GdAg16In15Se16S16 (P2); r2SCAN+rVV10; mass per unit volume: 5.39 g/cm^3; formation energy with respect to competing phases: 26 meV/atom; E_coh per atom: 3.49 eV atom⁻¹
trigonal Au2CaKAs2 (P-3m1); r2SCAN meta-GGA; mass per unit volume: 6.87 g/cm^3; formation energy with respect to competing phases: 8 meV/atom; E_coh per atom: 3.33 eV atom⁻¹; DOS(EF): 0.25 per eV per atom
trigonal Rh5In4AgLi2F30 (P-3); r2SCAN meta-GGA; mass per unit volume: 5.12 g/cm^3; E_coh per atom: 3.91 eV atom⁻¹
trigonal Ta2Sc4C5 (P-3m1); r2SCAN meta-GGA; mass per unit volume: 6.89 g/cm^3; formation energy with respect to competing phases: 52 meV/atom; E_coh per atom: 7.08 eV atom⁻¹; DOS(EF): 0.25 per eV per atom
trigonal Ga8ZnNi9 (P-31m); r2SCAN meta-GGA; mass per unit volume: 8.93 g/cm^3; formation energy with respect to competing phases: 31 meV/atom; E_coh per atom: 4.03 eV atom⁻¹; DOS(EF): 0.40 per eV per atom
Ac2FeAlO6 (R-3); r2SCAN+U; mass per unit volume: 8.69 g/cm^3; formation energy with respect to competing phases: 13 meV/atom
half-Heusler zirconium nickel tin (F-43m); r2SCAN+rVV10; mass per unit volume: 7.88 g/cm^3; formation energy with respect to competing phases: -191 meV/atom; E_coh per atom: 5.56 eV atom⁻¹ [experiment: density 7.81 g/cm³ (MgAgAs type, X-ray density, X-ray powder diffraction)]
trigonal YSbCl3 (P-3); r2SCAN+rVV10; mass per unit volume: 3.31 g/cm^3; formation energy with respect to competing phases: 46 meV/atom; E_coh per atom: 4.31 eV atom⁻¹
trigonal Li3SiTe3 (P-3); r2SCAN+rVV10; mass per unit volume: 3.82 g/cm^3; E_coh per atom: 3.15 eV atom⁻¹
orthorhombic Pd2Ni (C2221); r2SCAN meta-GGA; mass per unit volume: 10.89 g/cm^3; formation energy with respect to competing phases: 54 meV/atom; E_coh per atom: 4.25 eV atom⁻¹; DOS(EF): 0.86 per eV per atom
Pd2Cu (Immm); r2SCAN meta-GGA; mass per unit volume: 11.00 g/cm^3; formation energy with respect to competing phases: 24 meV/atom; E_coh per atom: 4.09 eV atom⁻¹; DOS(EF): 1.00 per eV per atom
rhombohedral Cu7Pt2Mg4Ba2 (R-3m); r2SCAN meta-GGA; mass per unit volume: 6.95 g/cm^3; formation energy with respect to competing phases: 71 meV/atom; E_coh per atom: 3.58 eV atom⁻¹; DOS(EF): 0.31 per eV per atom
monoclinic ZrAg4O5 (C2/m); r2SCAN meta-GGA; mass per unit volume: 6.47 g/cm^3; formation energy with respect to competing phases: 81 meV/atom; E_coh per atom: 4.27 eV atom⁻¹; DOS(EF): 0.12 per eV per atom
tetragonal Ga2La3O2Br (I-4m2); r2SCAN+rVV10; mass per unit volume: 6.19 g/cm^3; formation energy with respect to competing phases: 114 meV/atom; E_coh per atom: 5.48 eV atom⁻¹; DOS(EF): 0.38 per eV per atom
tetragonal RhRu15Si16H (I4mm), treated as non-magnetic; r2SCAN meta-GGA; mass per unit volume: 8.56 g/cm^3; E_coh per atom: 5.92 eV atom⁻¹; DOS(EF): 0.209 per eV per atom
NaBa5As2O (I4/mcm); r2SCAN+rVV10; mass per unit volume: 4.29 g/cm^3; formation energy with respect to competing phases: 82 meV/atom; E_coh per atom: 3.69 eV atom⁻¹; DOS(EF): 0.41 per eV per atom